DFT results

## h-BN, pair made of a B vacancy defect and a substitutional O impurity at the N site, at the measured lattice, charge -1, spin 1/2, about C2v symmetry, nucleus: B with 3 N at 1.44 to 1.46 Å, 3.8 Å from the atom with the most spin, mean of 2 alike
HSE06 hybrid DFT results
boron-11 quadrupole coupling constant (QCC): 3.68 MHz
asymmetry of the EFG tensor: 0.10
integrated spin magnetization in the atom's Voronoi volume: 0.003 electrons
integrated s spin density inside the atomic PAW sphere: 0.001 electrons
N_p↑ − N_p↓ in the atom's PAW sphere: 0.002 electrons